{"compound": "CrVO₄ (chromium(III) vanadate)", "space_group": "Imma", "method": "r2SCAN+U", "E_form [eV per atom]": -2.33}
{"compound": "potassium zirconium nitride (K₁₁Zr₂₆N₃₉)", "space_group": "P1̄", "method": "DFT-r2SCAN", "E_form [eV per atom]": -1.53}
{"compound": "Sc-Ru-Al compound ScRu₂Al₂", "space_group": "I4/mmm", "method": "DFT-r2SCAN", "E_form [eV per atom]": -0.72}
{"compound": "indium gallium telluride (InGaTe₂)", "space_group": "R3m", "method": "r2SCAN+rVV10", "E_form [eV per atom]": -0.40}
{"compound": "bismuth sulfide (Bi₂S)", "space_group": "P3̄m1", "method": "r2SCAN+rVV10", "E_form [eV per atom]": -0.21}
{"compound": "titanium tantalum carbide (TiTaC₂)", "space_group": "R3̄m", "method": "DFT-r2SCAN", "E_form [eV per atom]": -0.90}
{"compound": "K4CaI6", "space_group": "R-3c", "method": "r2SCAN+rVV10", "E_form [eV per atom]": -1.73}
{"compound": "Zr6Sn2C", "space_group": "Fm-3m", "method": "DFT-PBEsol", "E_form [eV per atom]": -0.54}
{"compound": "CoPtP", "space_group": "P4/nmm", "method": "DFT-r2SCAN", "E_form [eV per atom]": -0.42}
{"compound": "LiAlS₂ (lithium aluminum disulfide)", "space_group": "R3̄m", "method": "r2SCAN+rVV10", "E_form [eV per atom]": -1.42}
{"compound": "Ta4Mo2Re2O23", "space_group": "R32", "method": "r2SCAN+rVV10", "E_form [eV per atom]": -2.40}
{"compound": "lead indium ruthenium oxide (Pb₃InRu₄O₁₄)", "space_group": "C2", "system": "no spin", "method": "DFT-r2SCAN", "E_form [eV per atom]": -1.25}
{"compound": "barium ruthenium oxide (BaRuO₄)", "space_group": "I4₁/a", "method": "DFT-r2SCAN", "E_form [eV per atom]": -1.81}
{"compound": "Cu₂HgSiO₄", "space_group": "I4̄2m", "method": "r2SCAN+rVV10", "E_form [eV per atom]": -1.30}
{"compound": "potassium copper niobium sulfide (KCu₂NbS₄)", "space_group": "Ama2", "method": "DFT-HSE06", "E_form [eV per atom]": -0.97}
{"compound": "chromium cobalt arsenide (CrCoAs)", "space_group": "P6̄2m", "method": "DFT-r2SCAN", "E_form [eV per atom]": -0.22}
{"compound": "Mg12Cd5Zn12GeSe30", "space_group": "Cm", "method": "HSEsol", "E_form [eV per atom]": -1.01}
{"compound": "gold tantalum nitride (AuTaN₂)", "space_group": "P4₂/mcm", "method": "DFT-r2SCAN", "E_form [eV per atom]": -0.27}
{"compound": "ScOF (scandium oxide fluoride)", "space_group": "P4/mmm", "method": "r2SCAN+rVV10", "E_form [eV per atom]": -3.95}
{"compound": "calcium protactinium nitride (Ca₂PaN₃)", "space_group": "C2/m", "method": "DFT-r2SCAN", "E_form [eV per atom]": -1.68}
{"compound": "Li4Ni(PO4)2", "space_group": "P21/c", "method": "r2SCAN+U", "E_form [eV per atom]": -2.44}
{"compound": "CsBaHfTaO₆", "space_group": "Cmcm", "method": "DFT-r2SCAN", "E_form [eV per atom]": -3.21}
{"compound": "SnTe₂ (tin ditelluride)", "space_group": "P3̄m1", "method": "DFT-r2SCAN", "E_form [eV per atom]": -0.13}
{"compound": "Ba₂AgC₁₂Bi₂", "space_group": "Pmma", "method": "r2SCAN+rVV10", "E_form [eV per atom]": -0.17}
{"compound": "Zr₃Be₂Si₂Sb₂", "space_group": "P3̄m1", "method": "DFT-r2SCAN", "E_form [eV per atom]": -0.61}
{"compound": "monoclinic Cu2SiS3", "space_group": "Cc", "method": "DFT-HSE06", "E_form [eV per atom]": -0.58}
{"compound": "Ca₃Y₂SiS₄", "space_group": "C2/m", "method": "DFT-r2SCAN", "E_form [eV per atom]": -2.01}
{"compound": "Ca7CuV4O12", "space_group": "P3m1", "method": "DFT-HSE06", "E_form [eV per atom]": -2.64}
{"compound": "AgCdAuSnS₄", "space_group": "I4̄", "method": "r2SCAN+rVV10", "E_form [eV per atom]": -0.35}
{"compound": "TlRu11O44(IO3)", "space_group": "P1", "method": "optB86b-vdW", "E_form [eV per atom]": -0.73}
{"compound": "Ba7Ti32TeO72", "space_group": "Amm2", "method": "DFT-r2SCAN", "E_form [eV per atom]": -3.33}
{"compound": "Nb₄P₂N₃", "space_group": "P3̄m1", "method": "DFT-r2SCAN", "E_form [eV per atom]": -0.96}